Computed values

HSE06 run on AlN, hafnium–boron complex (Hf_Al–B_Al), charge 0, spin 1/2, about C1 symmetry, nucleus: Al with 4 N at 1.85 to 1.90 Å, 3.26 Å from the atom with the most spin (remark: the isotropic part lacks core polarization) finished: smallest-magnitude principal component of A(²⁷Al) = 45.9 MHz, principal ²⁷Al hyperfine coupling of second-largest magnitude = 46.1 MHz, largest-magnitude principal value of the ²⁷Al hyperfine tensor = 53.3 MHz
HSE06 run on sapphire (Al2O3), chromium at the aluminum position, charge -2, spin 5/2, about C3 symmetry, nucleus: Al with 6 O at 1.83 to 1.99 Å, 3.24 Å from the atom with the most spin, mean of 3 alike (remark: the isotropic part lacks core polarization) finished: smallest-magnitude principal component of A(²⁷Al) = 1.49 MHz, principal ²⁷Al hyperfine coupling of second-largest magnitude = 1.65 MHz, largest-magnitude principal value of the ²⁷Al hyperfine tensor = 3.34 MHz